Calculated properties

Crystal; Space group; Method; Width of hyperbolic range [eV]; Mean interband ε2 from 800 to 2500 nm
Zr4Ti3; P63/m; DFT-r2SCAN; 0.00; 50
Sc3PtGa2; P4/mmm; DFT-r2SCAN; 0.00; 38